DFT-HSE06 run on Si, substitutional Te adjacent to substitutional Sb, in its lowest form at each charge (remark: a charge isn't stable at this strain) finished: transition level above the valence band top at +2% biaxial strain in the (001) plane in the most favourable orientation (+1/0) = 0.844 eV